DFT results

compound, space group, system, theory, remark, result
TaN, No. 189, Si hopping between interstitial positions, optB86b-vdW on r²SCAN geometries, not checked against measurements; may not be converged with the cell's size; a lower path may be missing, solution energy at the highest saddle (against bulk Si) 9.56 eV
Hf, No. 194, Be hopping between interstitial positions, RPBE on r²SCAN geometries, not checked against measurements, solution energy at the highest saddle (against bulk Be) 2.59 eV